Simulation summary

Formula & Space group & System & Method & Result \\
\hline
Cs$_3$Au$_3$P$_2$ & R-3m & - & PBEsol, with HSE06's band energies & weighted hole mobility, the mobility times the density-of-states mass to the power 3/2 25 cm²/(V s); hole mobility in the basal plane, where the crystal is tetragonal, trigonal or hexagonal 8 cm²/(V s) \\
BaLaCuTe3 & Pnma & (101) surface & r2SCAN & surface energy 0.38 J/m2 \\